Simulation summary

formula	case	theory	remark	result
sapphire (aluminium oxide)	O–O defect pair (Oᵢ–Oᵢ), charge +2, spin 1, about C1 symmetry, nucleus: O with 1 O at 1.38 Å and 2 Al at 1.83 to 1.87 Å, 3.19 Å from the atom with the most spin	r²SCAN on HSE06 geometries	in a test radical the isotropic part was over 25% off the all-electron value	¹⁷O isotropic hyperfine coupling constant -4.57 MHz; b(¹⁷O) in A∥ = a + 2b -8.62 MHz
methylated a-SiO₂ (SiOCH model) with 2.8 Si-CH₃ and 1.4 OH per nm²	reaction O-H* + CoCp2 → O-Co(C5H5)* + CpH (CoCp2 = bis(cyclopentadienyl)cobalt) at a full inhibitor layer of (dimethylamino)trimethylsilane (bound by SiMe3(NMe2) + H* → SiC3H9* + C2H7N; 0.7 per nm²), surface cell area 1.45 nm²	HSE06-D3(BJ)//r²SCAN+rVV10	not checked against measurements; one patch of a glass that a learned potential made; the slab may have a lower form	ΔETS (vs. separated reactants) 1.05 eV; activation barrier from the adsorbed state 1.72 eV; inhibitor-induced shift in transition-state energy (inhibited minus uninhibited surface, each at its best site) 0.69 eV; final-state energy with products adsorbed, relative to reactants at infinite separation 0.32 eV
aqueous cleavage of the Si-O bond of Si(OH)3-OAs(OH)2 (a cluster model of arsenic-doped oxide) by HF with H3O⁺	reactants plus 3 explicit H2O, preformed etchant complex conc. 1 M, associative mechanism	r²SCAN-D4/SMD//B3LYP-D4	this method missed its lab check	relative Gibbs energy of the pre-reactive complex (25 °C, separated reactants as zero) 10.2 kJ mol⁻¹; ΔG_TS1 referenced to the separate reactants (Si–F bond making and H transfer, T = 25 °C) 47.1 kJ mol⁻¹; ΔG(INT1, adduct) at 25 °C relative to separated reactants 14.7 kJ mol⁻¹; G(TS2, 2 H transfers) − G(separated reactants) at 25 °C 32.4 kJ mol⁻¹; G_rel of intermediate 2 (adduct, 25 °C, reference: reactants at infinite separation) 32.0 kJ mol⁻¹; relative Gibbs energy of intermediate 3 (adduct, 25 °C, separated reactants = 0) 20.6 kJ mol⁻¹
Cl-terminated Si(111) (one Cl per surface Si atom)	etch step (*Si)3SiCl + MeOH(g) → (*Si)3Si(OCH3) + HCl(g) (MeOH replacing Cl), cell area 1.15 nm²	transition-state theory on HSE06-D3(BJ)//r²SCAN+rVV10 with a ωB97M-V cluster correction	r2SCAN+rVV10 missed its lab check on barriers	log10(r/s⁻¹) for barrier crossing per vacant site from the gas at 1 Torr and 25 °C -26.2; log10(r/s⁻¹) for barrier crossing per vacant site from the gas at 1 Torr and 250 °C -14.7; log10(r/s⁻¹) for barrier crossing per vacant site from the gas at 1 Torr and 600 °C -8.4; decadic logarithm of the barrier-crossing rate constant in s⁻¹ from the adsorbed state at 25 °C -18.1; decadic logarithm of the barrier-crossing rate constant in s⁻¹ from the adsorbed state at 250 °C -5.8
bare Mo(110)	inhibitor layer of ethanethiol (bound by EtSH → C2H5S* + ½ H2), 1.54 nm² cell	optB88-vdW//r²SCAN+rVV10	r2SCAN+rVV10 missed its lab check on layers' densities and losses	ΔE_rxn per added molecule, 5.2 → 5.9 nm⁻² -2.00 eV; ΔE_rxn per added molecule, 5.9 → 6.5 nm⁻² -0.82 eV
bare monoclinic ZrO2(-111)	etch step *Zr + *OH + HCl(g) → *Zr-Cl + H2O(g) (HCl turning OH into H2O; once the site has reacted with 1 HCl), 1.33 nm² cell	transition-state theory on r²SCAN+rVV10	not checked against measurements; the products lie above the transition state	common logarithm of the elementary-step rate constant in s⁻¹ at 25 °C, referenced to the adsorbed state 11.6; common logarithm of the elementary-step rate constant in s⁻¹ at 250 °C, referenced to the adsorbed state 11.9; common logarithm of the elementary-step rate constant in s⁻¹ at 600 °C, referenced to the adsorbed state 12.2
an O vacancy with added S near the interface of amorphous Al2O3 on amorphous InGaZnO4	6.4 Å into the amorphous InGaZnO4 from interface 1	TASK	one site in one model; a metastable level in HSE06; the glass itself may hold the carrier; its depth differs with its charge; the same calculation in HSE06 missed its lab check	defect level (+2/+1) above EV of a-InGaZnO₄ 2.27 eV; defect level (+1/0) above EV of a-InGaZnO₄ 0.22 eV
substitutional tungsten (W_Ga) with additional hydrogen near the a-HfO₂/a-InGaZnO₄ heterointerface	a-InGaZnO₄ side of interface 1, d = 2.8 Å	r²SCAN	one site in one model; includes a wider rearrangement of the stack; an unsure charge correction; not checked against measurements	binding energy (positive if bound) relative to interstitial H 5.8 Å into the amorphous InGaZnO₄, Fermi level at the VBM of amorphous InGaZnO₄ 0.41 eV; H dissociation energy to interstitial H 5.8 Å into a-InGaZnO₄, EF at the CBM of a-InGaZnO₄ 0.41 eV
low-density amorphous structure of InGaZnO₄ at 4.75 grams per cubic centimetre	O atom (bonded to 1 Ga and 2 Zn; 3.26 Å from the defect) at an O vacancy (charge 0; the missing O was bonded to 1 Ga and 2 Zn; nearest metals Ga at 1.5 Å, Zn at 1.7 Å, Zn at 2.8 Å, In at 3.1 Å and Ga at 3.6 Å)	r²SCAN	not checked against measurements; a learned potential made the glass; with the core hole its sign may differ	initial-state O 1s binding energy relative to the average for oxygen in the defect-free film -0.43 eV; O 1s binding energy shift without final-state effects, relative to the same atom in the absence of the defect -0.03 eV
bare W(110) surface	full inhibitor layer of benzotriazole (bound by benzotriazole → C6H5N3*), 1.48 nm² periodic slab, molecular surface concentration 2.0 nm⁻²	r²SCAN+rVV10	this method missed its lab check on layers' densities and losses; sensitive to the site	reaction energy per molecule, averaged over the layer -5.77 eV; reaction energy for re-adsorption of the most weakly bound molecule -4.88 eV
beta-trisilicon tetranitride	Rh-for-Si substitution (RhSi), total magnetic moment 1 μB for q = 0 and 2 μB for q = -1	r²SCAN	-	ΔQ (0/-1) 1.54 amu^½ Å; maximum ionic displacement between the 0 and -1 charge states 0.16 Å
aqueous-phase ligand exchange between [Ti(OH)₄(H₂O)₂] and C₇H₆O₂ yielding [Ti(C₇H₅O₂)(OH)₃(H₂O)₂] + H₂O	ligand, in any protonation state: benzoate	ωB97M-V/SMD//B3LYP-D4 with 12 explicit outer waters	not checked against measurements, and ωB97M-V/SMD's mean absolute error on binding constants is 1.8 log units	log K at 25 °C 7.6; standard molar Gibbs energy of reaction at 25 °C -43.3 kJ mol⁻¹